[MACE-MPA-0 (machine-learned potential)] Sc4Mn4SiGe3 (Pm) (remark: not the ground state): transverse sound velocity vt of the polycrystalline aggregate = 3.162 km/s, elastic Debye temperature θD = 410.1 K
[PET-OMAD-S (machine-learned potential)] HfTa₄C₃N (Cm): transverse sound velocity vt of the polycrystalline aggregate = 2.996 km/s, elastic Debye temperature θD = 433.2 K
[GGA-PBEsol] intermetallic Zr₂TiV₆Mn₃ (Immm): transverse sound velocity vt of the polycrystalline aggregate = 2.571 km/s, elastic Debye temperature θD = 360.3 K
[rigid-ion Morse (force field)] Sr₄SiGeO₈ (Pc): transverse sound velocity vt of the polycrystalline aggregate = 2.718 km/s, elastic Debye temperature θD = 365.5 K
[MACE-MPA-0 (machine-learned potential)] Lu₂SnGeO₇ (Imma): transverse sound velocity vt of the polycrystalline aggregate = 3.592 km/s, elastic Debye temperature θD = 523.3 K
[GGA-PBEsol] intermetallic TiNbMoCo (Imm2): transverse sound velocity vt of the polycrystalline aggregate = 2.769 km/s, elastic Debye temperature θD = 379.2 K
[MACE-MPA-0 (machine-learned potential)] Sc₄AsP₂Se (P4/mmm): transverse sound velocity vt of the polycrystalline aggregate = 3.995 km/s, elastic Debye temperature θD = 488.3 K
[SevenNet-l3i5 (machine-learned potential)] intermetallic Au₄Ag₃CdIn (Cm): transverse sound velocity vt of the polycrystalline aggregate = 0.732 km/s, elastic Debye temperature θD = 93.62 K